Simulation summary

YbRuB4 (Pbam) | r²SCAN | total DOS at the Fermi energy calculated with SOC 0.66 per eV per atom
La₄RuZn₂ (C2/m) | r²SCAN | stiffness matrix element C11 51.6 GPa | stiffness matrix element C12 31.4 GPa | stiffness matrix element C13 30.1 GPa | stiffness matrix element C22 72.9 GPa | stiffness matrix element C23 43.3 GPa | stiffness matrix element C33 50.5 GPa
Ti5Ge2Bi (I4/mcm) | r²SCAN | Ti 3d PDOS at E_F (states/eV/Ti atom) 1.38 | Ge 4s PDOS at E_F (states/eV/Ge atom) 0.007 | Ge 4p PDOS at E_F (states/eV/Ge atom) 0.11 | Bi 6s PDOS at E_F (states/eV/Bi atom) 0.013 | Bi 6p PDOS at E_F (states/eV/Bi atom) 0.074
Ba2BiIrO6 (Fm-3m) | r²SCAN | interband ε_2 at 0.5 eV 2.1 | interband ε_2 at 0.75 eV 0.70 | interband ε_2 at 1 eV 0.64 | interband ε_2 at 1.25 eV 0.55 | interband ε_2 at 1.5 eV 0.39 | interband ε_2 at 2 eV 0.30
Nb₄AuC₃ (P6₃/mmc) | r²SCAN | stiffness matrix element C11 420 GPa | stiffness matrix element C12 162 GPa | stiffness matrix element C13 162 GPa | stiffness matrix element C33 380 GPa
CaB₂C₆ (Fmm2) | r²SCAN shifted to the HSE06 gap | refractive index along the a axis at 589 nm 3.98 | n_b(589 nm) 2.06 | RI at 589 nm (along c) 3.19
Pt₆Ga₈Al (R3̄) | r²SCAN | interband ε_2 at 0.5 eV 32 | interband ε_2 at 0.75 eV 23 | interband ε_2 at 1 eV 13 | interband ε_2 at 1.25 eV 11 | interband ε_2 at 1.5 eV 12 | interband ε_2 at 2 eV 16
HfZrRh₂ (Cmcm) | r²SCAN | ρλ figure of merit along the worst transport axis 45.5 ×10⁻¹⁶ Ω m²